Calculated properties

r2SCAN gives a Pb-for-Be substitution (Pb$_{\mathrm{Be}}$) in wurtzite BeO [P6$_{3}$mc] a m$_{loc}$(Pb), q = +1, PAW-sphere projection of 0.22 Bohr magnetons and a m$_{loc}$(Pb), q = -1, PAW-sphere projection of 0.29 Bohr magnetons.